Simulation summary

crystal, case, method, remark, result
an O dangling bond (backed by one Si) near the interface of SiO2 on Si0.75Ge0.25(110) strained to Si, "5.7 Å into the amorphous SiO2 from interface 1, total charge 0, reaction: O-H + H′2 → O-H′ + HH′", HSE, one path at one site in one model; this method missed its lab check, forward barrier 2.80 eV; reverse barrier 2.80 eV; reaction energy (final less initial state) 0.00 eV
β-Si3N4(0001) with 6.0 NH2 and 6.0 NH per nm², "band of the C-C stretch of CH3 bonded to C (mixed with the C-C stretch of C bonded to three C and Ru; the lower in wavenumber of 2 such; one mode per cell) at the reacting site after the step Ru(dmbd)(CO)3 → Ru(dmbd)(CO)2* + CO (dmbd = 2,3-dimethylbutadiene), 1.5 nm² cell", r²SCAN+rVV10, not checked against measurements; the product may have lower forms, "infrared intensity (per cell, field normal to the surface) 2.4 km/mol"